Computed values

Compound; Space group; System; Functional; Remark; Result; experiment
Ba3Ir2Ga; P63/mmc; (11-20) surface; r2SCAN; -; surface energy 0.67 J/m2; -
Al2TeS2; Cmc21; -; r2SCAN+rVV10; -; magnetic moment 0.00 μB/atom; -
BaTh3Au2(110) surface; P4/mmm; -; r2SCAN; -; work function 3.10 eV; -
Ag3Te2S; Cmcm; -; r2SCAN+rVV10; -; "density 6.39 g/cm³; energy above competing phases 53 meV/atom; cohesive energy 2.96 eV/atom; states at Fermi level 0.29 per eV per atom"; -
CaLa2Pt2(111) surface; Cmmm; -; r2SCAN+rVV10; -; surface energy 0.92 J/m2; -
TlInCl6; P312; -; r2SCAN+rVV10; -; "density 4.07 g/cm³; energy above competing phases 4 meV/atom; cohesive energy 2.80 eV/atom"; -
PaAuHg2; Fm-3m; -; r2SCAN; -; formation energy -0.09 eV/atom; -
Cs2BiF5; P-1; -; HSE06; -; calculated band gap 6.53 eV; -
Tl3GaS3; Cmc21; -; optB86b-vdW; -; "density 6.76 g/cm³; energy above competing phases 16 meV/atom"; -
10^16.75 cm⁻³ P-doped ZnTe from growth at 700 °C and anion share 0.2; -; -; r2SCAN; in holes, at the solubility limit; log10 of the doping limit per cm³ 20.10; -
GaO(OH); P21/c; -; r2SCAN; -; "density 5.52 g/cm³; energy above competing phases 30 meV/atom; cohesive energy 4.41 eV/atom"; GaO(OH) (phase not stated): density = 5.23 g/cm³ (orthorhombic)
Ag2S; Cmcm; -; r2SCAN+rVV10; -; "density 7.09 g/cm³; energy above competing phases -46 meV/atom; cohesive energy 3.25 eV/atom"; Ag2S (P21/c): density = 7310 kg/m³, cohesive energy = 3.03 eV per atom (heats of formation)